tetragonal ordered ZnSn0.5Si0.5As2 (#121), +1.6% equibiaxial strain in (001), other strain components zero
functional: HISS
computed band gap: 1.0 eV

monoclinic AsBiLa3Sb (#15)
functional: r²SCAN
volume: 34 Å³ per atom

monoclinic ordered Sr2AuAs0.5P0.5 (#10)
functional: MS1
energy of formation: -0.9 eV per atom

InB5P6 (R3)
functional: PET-OMat-S (machine-learned potential)
bulk modulus: 127 GPa